Calculated properties

Crystal; System; Theory; Remark; C_Q (e²qQ/h) of ¹⁷O [MHz]
non-crystalline InGaZnO4; "O atom (bonded to 4 Zn; 2.61 Å from the defect) at an O vacancy holding one H (charge -1; as H on metal; the missing O was bonded to 1 In, 1 Ga and 2 Zn; nearest metals Ga at 1.7 Å, Zn at 2.0 Å, Zn at 2.4 Å, In at 3.1 Å and Ga at 3.2 Å)"; LAK on r2SCAN geometries; "such values missed their lab check; a learned potential made the glass; it may ionize in a larger cell; metals trap two of the electrons, and in HSE06 such forms are almost never as stable as charge +1"; 2.42